Computed values

Ba₃Ga₃Ge₂SbO₁₄ in P321, #150 by DFT-PBEsol -> minimum optical phonon frequency ω_min at the Γ point (imaginary modes negative) 71.61 cm-1, orientationally averaged electronic relative permittivity ε_r,∞ 3.642, n_avg (long-wavelength limit, mean over directions) 1.908, linear birefringence (e-ray index minus o-ray index) 0.014
Cd₃Se₂Te in Pmm2, #25 by DFT (r2SCAN) -> calculated band-gap energy 0.85 eV
NaCaAsO4 in I-4 by DFT-PBEsol (remark: without LO-TO splitting) -> highest-frequency Γ mode without LO–TO splitting 808 cm-1
Ca3MgPNI2 in Pm by r2SCAN+rVV10 -> volume per atom 24.7 Å³ per atom